DFT results

r2SCAN meta-GGA predicts that H_i defect in amorphous In-Hf-Zn oxide, cation ratio In:Hf:Zn = 3:1:2 (charge -1, H coordinated by 2 In (1.87 Å, 2.07 Å), nearest-neighbour O of H at 2.44 Å) (remark: a learned potential made the glass; this method's wavenumbers just missed their lab check) has a highest harmonic wavenumber of H of 1345 cm-1 and a Q$_B$(H) of -0.47 e.
transition-state theory on rev-vdW-DF2//r2SCAN+rVV10 predicts that the etch step (*Si)2(*SiF)GeF + HF(g) → (*Si)2GeF2 + *SiHF (HF breaking the Ge-Si dimer bond) on Si$_{0.5}$Ge$_{0.5}$(100) (2×1) reconstruction with one F on each atom of the dimers (Ge site with initial d(Ge–F) = 1.74 Å and d(Ge–Si) = 2.40, 2.41, 2.46 Å, 1.22 nm² supercell) (remark: r2SCAN+rVV10 missed its lab check on barriers; one random arrangement of the alloy) has a log10 of the kinetic constant in s⁻¹ for the adsorbed molecule passing over the barrier at 25 °C of -12.0, a log10 of the kinetic constant in s⁻¹ for the adsorbed molecule passing over the barrier at 250 °C of -1.4 and a log10 of the kinetic constant in s⁻¹ for the adsorbed molecule passing over the barrier at 600 °C of 4.3.
r2SCAN meta-GGA gives an O atom (bonded to 3 In and 1 Ga; to 2 In and 1 Ga without the defect; 3.78 Å from the defect) at an O vacancy (charge +2; the missing O was bonded to 3 In and 1 Ga; nearest metals In at 2.3 Å, Ga at 2.4 Å, In at 2.6 Å, In at 2.8 Å and In at 3.8 Å) in amorphous In-Ga mixed oxide with a molar In-to-Ga ratio of 1:1 (remark: such values missed their lab check; a learned potential made the glass) a C_Q(¹⁷O) of -3.08 MHz and a η$_Q$ of 0.51.
rev-vdW-DF2 predicts that a bilayer of MoSSe (Se-Mo-S from the bottom) on MoSSe (S-Mo-Se from the bottom) sliding from AbA BcB to AbA CaC stacking (at +4% biaxial strain, sites lettered from the bottom, anions in capitals) (remark: the same calculation in r2SCAN+rVV10 missed its lab check; sensitive to the choice of valence shells) has a shear domain wall thickness in the FK model of 3.32 nm.
r2SCAN meta-GGA gives interstitial oxygen in low-density amorphous InGaZnO$_4$ (5.53 g/cm³) (site whose q = 0 relaxed structure is a peroxide, cation distances 1.96 Å (Zn) and 2.13 Å (In) for one O, 2.18, 2.24 and 2.33 Å (all In) for the other) (remark: a learned potential made the glass; not checked against measurements, and a related check on crystals missed; one site in one model; includes a lasting rearrangement of the glass) a (0/2-) CTL above the VBM of 0.65 eV.
r2SCAN+rVV10 predicts that the band of the symmetric C-H stretch of CH3 bonded to three Mo (one mode per cell) at the reacting site before the step Me* → CH2* + H* (earlier: Me is adsorbed alone) on uncovered (110) face of molybdenum (A$_{cell}$ = 1.1 nm²) (remark: not checked against measurements) has an absolute IR intensity A per cell (E-field perpendicular to the surface) of 0.2 km/mol.
HSE06 hybrid DFT gives N on O's site in cubic Y2O3 (space group Ia-3) (net spin 1 μB at charge 0 and 0 μB at charge -1) (remark: such energies were too low in their lab check) a vertical PL energy, conduction band electron captured by the defect at q = 0 of 2.13 eV and an optical ionization energy (vertical) for electron detrapping from charge -1 of 4.29 eV.
LAK on r2SCAN geometries predicts that Cd-substituted GaP (F-43m, Ga-site dopant fraction 6.25%, dopant concentration 1.5×10²¹ cm⁻³) (non-SOC calculation, ordered array of neutral impurities, host at its undoped r2SCAN lattice constants) (remark: the same calculation in HSE06 missed its lab check) has an optical effective mass of the undoped host at the same hole concentration in the rigid-band approximation of 0.510 mₑ and a rigid-band unscreened plasma energy of the pristine host at equal hole density of 2.04 eV.